Computed values

| compound | space group | case | functional | remark | calculated VBM–CBM gap [eV] |
|---|---|---|---|---|---|
| BaSrCuO3 | C2/m | C2/m order with 44% unlike pairs | DFT-PBE | doubtful: the gap is so narrow that the bands may be crossed or inverted | 0.1 |
| Zr4CN2 | I4/mmm | +1% uniaxial strain along [110] | DFT-PBEsol | - | 0.0 |
| CaZnO2 | #166 | - | GW (G0W0 from PBEsol) | - | 4.5 |
| SnGe2SiO8 | #2 | - | vdW-DF-C09 | - | 1.6 |